A neutral native oxygen interstitial in Zr8NO3 (No. 12) (36-atom supercell) was studied in DFT (LDA), where its density of states within about 0.4 eV of the Fermi level equals 0.488 states/eV per atom.

Within MACE-MPA-0 (machine-learned potential), substitutional aluminum on the germanium site (9-fold site) in CuCo2Ge2 (No. 13) (substituted fraction x = 1/12) is found to have a substitution energy of -0.5 eV.